compound & case & theory & remark & QCC C_Q for Zn-67 [MHz] \\
\hline
amorphous indium zinc oxide with an atomic In:Zn ratio of 1:2 & Zn atom (bonded to 4 O at 1.93 to 2.03 Å), defect-free, quenched sample 6 & r2SCAN with semicore states & such values missed their lab check; a learned potential made the glass & 18.1 \\
amorphous gallium zinc oxide with an atomic Ga:Zn ratio of 1:5 & Zn atom (bonded to 4 O; to 5 O without the defect; 3.11 Å from the defect) at interstitial H (charge +1; as a hydroxyl; nearest metals Zn at 2.3 Å, Zn at 2.3 Å, Zn at 2.4 Å, Zn at 2.6 Å and Zn at 2.9 Å) & LAK on r2SCAN geometries & such values missed their lab check; a learned potential made the glass; the sign means little, as η is near 1 & 9.6 \\